r2SCAN molecular dynamics run on pristine TiN(100) after an uptake of 2.8 H atoms nm⁻², recoil ejection of TiH from the surface, individual trajectory after a 8.873 eV surface-normal kick toward the vacuum on TiH as a whole, linked to the slab by 5 Ti–N bonds, its Ti located 1.74 Å below the uppermost atom, 0.71 nm² cell at 0 K finished: instantaneous restoring force experienced by the TiH moiety at time 125.8 fs = 0.36 eV/Å